Computed values

Formula & Symmetry & System & experiment & Method & Remark & Result \\
\hline
CuSe₂O₅ & C2/c, No. 15 & -1.5% biaxial strain in the (010) plane & - & r2SCAN+D3(BJ) & not the ground state & net moment 0.12 μB per atom \\
Ga2AlP2Sb & P3m1 & - & - & GGA-PBEsol & - & shear modulus (Hill average) 38.62 GPa; Young's modulus (Hill average) 97.93 GPa; elastic constant C11 126.2 GPa; elastic constant C12 46.41 GPa; elastic constant C13 36.25 GPa; elastic constant C33 142.5 GPa \\
Ti2AlC MAX phase & P63/mmc & at 3 GPa & - & DFT-LDA & - & density of states within about 0.2 eV of the Fermi level 0.334 states/eV per atom \\
ordered Hf₀.₇₅Zr₀.₂₅S₀.₂₅Se₁.₇₅ & - & 2D form & - & MS2 & - & electron affinity 5.12 eV \\
Fe₂Cr₂O₇ & C2/m, No. 12 & - & - & PBE+U & - & net moment 1.27 μB per atom \\
Ni₃AuCu₂Sn₂ & Pm, No. 6 & -1.2% biaxial strain in the (001) plane & - & GGA-PBEsol & - & volume 13.8 Å³ per atom \\
AlPO4 & I-4 & +2% biaxial strain in the (001) plane, other dimensions held & unstrained AlPO4 (phase not stated): optical gap 8.1 eV & r²SCAN & - & calculated band gap 6.36 eV \\
SnTi2O6 & C2 & +1% biaxial strain in the (001) plane & - & GGA-PBEsol & - & lattice constant a 9.960 Å; lattice constant b 5.613 Å; lattice constant c 6.170 Å; density 2.989 g/cm³; mean distance to the nearest neighbour 1.819 Å; shortest distance from Ti to its first shell of neighbours 1.803 Å \\
ordered K₀.₅Li₀.₅AuS & Amm2, No. 38 & +1.6% biaxial strain in the (001) plane, other dimensions held & - & r2SCAN+D3(BJ)-ATM & - & energy relative to the unstrained cell 1.852 meV/atom; mean in-plane stress, positive in tension 0.741 GPa \\
ordered Ge₀.₅Si₀.₅O₂ & C2/m, No. 12 & on the lattice of HfSiO4 & - & r²SCAN & - & calculated band gap 0.79 eV \\
Sc₅GaN₆ & P2/m, No. 10 & on the lattice of Sc5InN6 & - & GGA-PBEsol & doubtful: the gap is so narrow that the bands may be inverted & mean electron mass 0.23 electron masses \\
Mg6LuSc & P-6m2 & +3.6% shear strain between [11-20] and [0001] & - & rVV10 & - & calculated band gap 0.00 eV \\